Calculated properties

| crystal | space group | system | theory | tensile stress (true) at 1% extension [GPa] | tensile stress (true) at 2.5% extension [GPa] | tensile stress (true) at 5% extension [GPa] | tensile stress (true) at 7.5% extension [GPa] | tensile stress (true) at 8.8% extension [GPa] | tensile stress (true) at 10% extension [GPa] |
|---|---|---|---|---|---|---|---|---|---|
| Ru | P63/mmc, #194 | ordered alloy with Ir substituting for 1 of 16 Ru atoms, cell formula Ru15Ir, SG P-6m2, charge 0, tensile axis [0001], other σij = 0 | RPBE | 5.16 | 12.4 | 23.4 | 32.5 | 36.2 | 38.6 |